Simulation summary

* amorphous SiC:H dielectric whose H atomic fraction is 42% (represented by Si₄₀C₄₄H₆₀), reaction Si-C + HBr → Si-Br + H-C of one molecule with one Si-C bond, at one 1.92 Å bond picked as typical, with the attacked Si bonded to 4 C, and the leaving C to 2 H and 2 Si at angles of 103°, 109° and 120° to the bond: transition-state theory on r2SCAN+rVV10 (remark: not checked against measurements; the glass is a bond-switching model; other bonds change too; may be several orders of magnitude too high; the highest of 2 saddles; a higher saddle may lie on the way; no tunnelling or back reaction) log₁₀ k (k in s⁻¹, from the reactant complex, 25 °C) 8.7, log10(r/s⁻¹) for the per-bond rate r at 25 °C and an equilibrium gas pressure of 1 bar -53.7